compound  space group  case  theory  result
h-BN  -  H_i–B_N pair, at the experimental lattice constants, 0 charge state, spin-1/2, near-Cs symmetry  HSE06 hybrid DFT  sum of B atomic spin populations 0.74 electrons; sum of H atomic spin populations 0.08 electrons; sum of N atomic spin populations 0.18 electrons
4H-SiC  P6_3mc, #186  Sc_Si–B_Si pair, 4H, charge state -1, S = 1/2, hexagonal and quasi-cubic Si sites, approximately Cs symmetry  r2SCAN on HSE06 geometries  sum of B atomic spin populations -0.01 electrons; sum of C atomic spin populations 0.87 electrons; sum of Sc atomic spin populations 0.11 electrons; sum of Si atomic spin populations 0.03 electrons